La2Ir5AlB2 (P4/mbm)
functional: r2SCAN meta-GGA
electrons per atom (filled shells, Al 3p): 2.3
band centre from the Fermi level (filled shells, Al 3p): -3.69 eV
electrons per atom (filled shells, B 2p): 2.5
band centre from the Fermi level (filled shells, B 2p): -4.92 eV

MnIrZn₂ (No. 139)
functional: r2SCAN meta-GGA
volume: 13.8 Å³/atom

Mg₃GeTe₄ (No. 121)
functional: r2SCAN+rVV10
calculated band gap: 1.21 eV

La₂YAg₃ (No. 123)
functional: r2SCAN meta-GGA
permittivity at 633 nm (ε1): -4.5
permittivity at 633 nm (ε2): 9.4

HfTi₂Pd₉ (No. 123)
functional: r2SCAN meta-GGA
magnetic moment: 0.02 μB/atom

La₂WN₃ (No. 71)
functional: r2SCAN meta-GGA
elastic constant (C11): 183 GPa
elastic constant (C12): 75.8 GPa
elastic constant (C13): 100 GPa
elastic constant (C22): 407 GPa
elastic constant (C23): 121 GPa
elastic constant (C33): 321 GPa

Mg₅Ag₂ (No. 15)
functional: r2SCAN meta-GGA
reflectance (450 nm): 83 %
reflectance (550 nm): 82 %
reflectance (633 nm): 82 %
reflectance (650 nm): 82 %

TlAtCl₄ (No. 70)
functional: r2SCAN+rVV10
calculated least direct gap: 2.10 eV
calculated band gap with spin-orbit coupling: 2.02 eV
calculated least direct gap with spin-orbit coupling: 2.39 eV

ZrNi₄Au (No. 216)
functional: r2SCAN meta-GGA
bulk modulus: 202 GPa

NiSO4 (P21/m)
functional: r2SCAN+U+rVV10
field gradient Vzz (Ni): 2.22 ×10²¹ V/m²
field gradient's asymmetry (Ni): 0.46
quadrupole coupling size (Ni): 8.68 MHz
highest NQR line (Ni): 4.49 MHz
field gradient Vzz (S): -2.84 ×10²¹ V/m²
field gradient's asymmetry (S): 0.88

KCeSeS (No. 160)
functional: r2SCAN+rVV10
band centre from the valence band top (filled shells, Se 4p): -2.72 eV
electrons per atom (filled shells, S 3p): 4.8
band centre from the valence band top (filled shells, S 3p): -3.01 eV

C₁₆H₁₄N₄O₄ (No. 2)
functional: r2SCAN+rVV10
electron effective mass: 21.00 m_e

C₆H₁₆Br₄Cu₂N₂ (No. 14)
functional: r2SCAN+rVV10
calculated least direct gap: 2.59 eV

Ti4AuC2Bi (P-6m2)
functional: r2SCAN meta-GGA
calculated band gap: 0.00 eV

Mg₂ScPN₄ (No. 31)
functional: r2SCAN meta-GGA
bulk modulus: 154 GPa

K2IrCl5·H2O (Pnma)
functional: r2SCAN meta-GGA
mean Bader basin volume (K): 21.6 Å³
mean Bader basin volume (Ir): 14.7 Å³
mean Bader basin volume (O): 15.8 Å³
mean Bader basin volume (H): 2.1 Å³
mean Bader basin volume (Cl): 31.1 Å³

PrGdAg₂O₄ (No. 164)
functional: r2SCAN meta-GGA
formation energy: -2.31 eV/atom

PbMnCl₆ (No. 15)
functional: r2SCAN+U+rVV10
effective density of valence states at 300 K: 1.7e+20 per cm³
distance to the next valence band of its spin: 0.00 eV
distance to the valence top of the other spin: 0.05 eV

La₃Pt₂Si₂N₃ (No. 139)
functional: r2SCAN meta-GGA
interband ε2 (3 eV): 6.4
interband ε2 (5 eV): 6.4

As2P (C2/m)
functional: r2SCAN+rVV10
calculated least direct gap slope with log volume: 2.01 eV
hydrostatic bulk modulus: 15.9 GPa

CuAl₅Te₈ (No. 216)
functional: r2SCAN+rVV10
calculated least direct gap with spin-orbit coupling: 0.50 eV

LiTl3O4 (I-42m)
functional: r2SCAN meta-GGA
quadrupole coupling size (O): 5.47 MHz
highest NQR line (O): 1.48 MHz

InWO4Cl (C2/m)
functional: r2SCAN shifted to the HSE06 gap
refractive index at long wavelengths: 1.79
electronic permittivity: 3.20
refractive index at 589 nm: 1.82
birefringence at long wavelengths: 0.030
birefringence at 589 nm: 0.032
Abbe number: 37

MgMnGa4Se8 (C2)
functional: r2SCAN+rVV10
volume: 24.9 Å³/atom